MoF5 adsorbed on the Si-terminated (112) surface of tetragonal MoSi2 / optB88-vdW//rev-vdW-DF2 (remark: the same calculation in rev-vdW-DF2 missed its lab check on binding energies) / ΔG of adsorption at 200 °C and a pressure of 10 Pa, harmonic adsorbate model: -1.44 eV / ΔG of adsorption at 300 °C and a pressure of 10 Pa, harmonic adsorbate model: -1.15 eV / ΔG of adsorption at 400 °C and a pressure of 10 Pa, harmonic adsorbate model: -0.87 eV
SiH2Cl2/Mo(111) / r2SCAN+rVV10//rev-vdW-DF2 (remark: the same calculation in rev-vdW-DF2 missed its lab check on binding energies; some starts fell apart, so it may be short-lived) / ΔG of adsorption at 200 °C and a pressure of 10 Pa, harmonic adsorbate model: -1.06 eV / ΔG of adsorption at 300 °C and a pressure of 10 Pa, harmonic adsorbate model: -0.81 eV / ΔG of adsorption at 400 °C and a pressure of 10 Pa, harmonic adsorbate model: -0.56 eV
WOI adsorbed on W(110) / rev-vdW-DF2 (remark: this method missed its lab check on binding energies) / ΔG of adsorption at 200 °C and a pressure of 10 Pa, harmonic adsorbate model: -5.41 eV / ΔG of adsorption at 300 °C and a pressure of 10 Pa, harmonic adsorbate model: -5.10 eV / ΔG of adsorption at 400 °C and a pressure of 10 Pa, harmonic adsorbate model: -4.80 eV
adsorbed NO on the Al-terminated γ-TiAl(110) surface / r2SCAN+rVV10//rev-vdW-DF2 (remark: the same calculation in rev-vdW-DF2 missed its lab check on binding energies; the slab's lower magnetic state isn't used) / ΔG of adsorption at 200 °C and a pressure of 10 Pa, harmonic adsorbate model: -2.61 eV / ΔG of adsorption at 300 °C and a pressure of 10 Pa, harmonic adsorbate model: -2.35 eV / ΔG of adsorption at 400 °C and a pressure of 10 Pa, harmonic adsorbate model: -2.09 eV